GGA-PBEsol run on Sn3GeO8 (C2/m), +3% biaxial strain in the (001) plane finished: average electron effective mass = 0.16 mₑ
GGA-PBEsol run on PbTaTe3 (P63/mmc) finished: near-Fermi-level density of states (DOS, window half-width ≈ 0.2 eV) = 0.585 states/eV per atom
GGA-PBE run on LaYSc₂O₆ (P4/mmm, tetragonal) finished: average electron effective mass = 0.61 mₑ
DFT-LDA run on CoPt₂Ni (Cmmm, orthorhombic), biaxially strained by -1% in the (010) plane finished: magnetic moment = 0.78 μ_B/atom